Calculated properties

| Compound | Space group | expt. | Method | Remark | E_f [eV per atom] |
|---|---|---|---|---|---|
| CrB-type VB | Cmcm | formation enthalpy -33.1 kcal/mol (298 K) | vdW-DF3-opt2 | - | -0.87 |
| Ta₃TiSi₈ (tantalum titanium silicide) | C222 | - | SCAN+rVV10 | - | -0.44 |
| intermetallic IrRhPt₁₀ | I4/mmm | - | r²SCAN | - | 0.01 |
| intermetallic LaPt₄Al₃ | R3̄m | - | r²SCAN+SOC | doubtful: it includes the strain energy of another functional's geometry | -1.14 |
| Sn6Se5Te | C2/m | - | PBEsol | - | -0.42 |
| intermetallic V₂Co₃Ni | Cmmm | - | MS-PBEl | - | -0.15 |
| Ca₆ZrSe₈ (calcium zirconium selenide) | Fm3̄m | - | PET-OMat-S (machine-learned potential) | - | -1.88 |
| Sc6WO12 | R-3 | formation enthalpy -3.5878 eV/atom | r²SCAN+rVV10 | - | -3.63 |